## Hf2TiSe4Te2 (space group C2/m)
HSE06+D3(BJ) results
calculated band gap: 0.0 eV

## PtCu3 (space group Cmmm), on the lattice of PtPd3
r²SCAN results
calculated band gap: 0.0 eV
measured: unstrained PtCu3 (disordered fcc (A1), Fm-3m): band gap = 0 eV (metallic, no gap)